{"formula": "glassy Ge18Te82", "xc": "a learned potential", "density [g/cm³]": 5.432, "number density [atoms/nm³]": 27.79, "mean coordination": 2.566}
{"formula": "glassy Ge0.5Ti0.5O2", "xc": "r2SCAN with HSE06's shift", "remark": "a learned potential made the glass", "calculated Tauc gap [eV]": 4.50, "refractive index at 633 nm": 1.990}
{"formula": "glassy As24Ge5S5Se66", "xc": "DFT (r2SCAN)", "remark": "a learned potential made the glass", "static dielectric constant": 9.75}
{"formula": "glassy Sn0.63Zn0.18In0.14Ga0.05O1.725", "xc": "r2SCAN with HSE06's shift", "remark": "a learned potential made the glass", "refractive index at 633 nm": 2.078}
{"formula": "amorphous B32Ti30Ta23W15", "xc": "DFT (r2SCAN)", "remark": "a learned potential made the glass", "density [g/cm³]": 10.56, "mean coordination": 11.7, "mean bond length [Å]": 2.671, "formation energy [eV/atom]": -0.208}
{"formula": "glassy Pb0.5Si0.5O1.5", "xc": "r2SCAN with HSE06's shift", "remark": "a learned potential made the glass", "calculated Tauc gap [eV]": 3.97, "refractive index at 633 nm": 1.950}
{"formula": "glassy Si0.4Zr0.32Y0.28OxNy (N/(N+O) = 0.49)", "xc": "r2SCAN with HSE06's shift", "remark": "a learned potential made the glass", "calculated Tauc gap [eV]": 3.76, "refractive index at 633 nm": 2.179}
{"formula": "glassy Zr0.89Ba0.11O1.89", "xc": "r2SCAN with HSE06's shift", "remark": "a learned potential made the glass", "calculated Tauc gap [eV]": 5.15, "refractive index at 633 nm": 2.112}
{"formula": "glassy Al0.6Zr0.2Pb0.13Ta0.07O1.605", "xc": "DFT (r2SCAN)", "remark": "a learned potential made the glass", "static dielectric constant": 13.3}
{"formula": "glassy Hf0.71La0.17Al0.12OxNy (N/(N+O) = 0.4)", "xc": "r2SCAN+rVV10", "remark": "a learned potential made the glass", "density [g/cm³]": 8.558, "Young's modulus [GPa]": 138, "mean coordination of the cations": 5.77, "mean bond length [Å]": 2.180, "formation energy [eV/atom]": -2.84}
{"formula": "amorphous Zr67La25Ta8 oxide", "xc": "r2SCAN+rVV10", "remark": "a learned potential made the glass", "density [g/cm³]": 5.964, "Young's modulus [GPa]": 123, "mean coordination of the cations": 6.66, "mean bond length [Å]": 2.226, "formation energy [eV/atom]": -3.66}
{"formula": "glassy Si0.64Na0.23P0.07Ba0.06O1.63", "xc": "r2SCAN+rVV10", "remark": "a learned potential made the glass", "density [g/cm³]": 2.580, "Young's modulus [GPa]": 51.8, "mean coordination of the cations": 4.43, "mean bond length [Å]": 1.935, "formation energy [eV/atom]": -2.85}
{"formula": "glassy Al0.55Ta0.45O1.95", "xc": "DFT (r2SCAN)", "remark": "a learned potential made the glass", "calculated gap with tail states [eV]": 3.90}
{"formula": "amorphous Ge34Sb30Te36", "xc": "r2SCAN+rVV10", "remark": "a learned potential made the glass", "density [g/cm³]": 5.694, "Young's modulus [GPa]": 30.9, "mean coordination": 3.09, "mean bond length [Å]": 2.734, "formation energy [eV/atom]": 0.0888}
{"formula": "amorphous Hf38Zr24Ta21Nb17 oxide", "xc": "r2SCAN+rVV10", "remark": "a learned potential made the glass", "density [g/cm³]": 7.335, "Young's modulus [GPa]": 117, "mean coordination of the cations": 6.28, "mean bond length [Å]": 2.070, "formation energy [eV/atom]": -3.39}
{"formula": "glassy In7S76Sn11Te6", "xc": "r2SCAN with HSE06's shift", "remark": "a learned potential made the glass", "refractive index at 1550 nm": 2.612}
{"formula": "amorphous Hf85Nb10Al5 oxide", "xc": "r2SCAN+rVV10", "remark": "a learned potential made the glass", "density [g/cm³]": 8.608, "Young's modulus [GPa]": 137, "mean coordination of the cations": 6.23, "mean bond length [Å]": 2.080, "formation energy [eV/atom]": -3.60}
{"formula": "glassy Se0.6Sb0.4", "xc": "r2SCAN with HSE06's shift", "remark": "a learned potential made the glass; this method failed a lab check: Tauc gap, between like materials", "calculated Tauc gap [eV]": 1.43}
{"formula": "amorphous Si66Mg22B12 oxynitride with 43% N", "xc": "r2SCAN with HSE06's shift", "remark": "a learned potential made the glass", "calculated Tauc gap [eV]": 5.39, "refractive index at 633 nm": 1.754}
{"formula": "glassy S0.75As0.25", "xc": "DFT (r2SCAN)", "remark": "a learned potential made the glass", "static dielectric constant": 6.38}
{"formula": "amorphous Zr65Lu35 oxide", "xc": "DFT (r2SCAN)", "remark": "a learned potential made the glass", "static dielectric constant": 21.3}
{"formula": "glassy Si0.72Mg0.28O1.72", "xc": "r2SCAN with HSE06's shift", "remark": "a learned potential made the glass", "calculated Tauc gap [eV]": 6.45, "refractive index at 633 nm": 1.528}
{"formula": "amorphous Sn75W15In10 oxide", "xc": "r2SCAN with HSE06's shift", "remark": "a learned potential made the glass", "calculated Tauc gap [eV]": 3.00, "refractive index at 633 nm": 2.087}
{"formula": "amorphous Si87C13 at 2.475 g/cm³", "xc": "r2SCAN with HSE06's shift", "remark": "a learned potential made the glass; this method failed a lab check: refractive index", "refractive index at 633 nm": 4.090}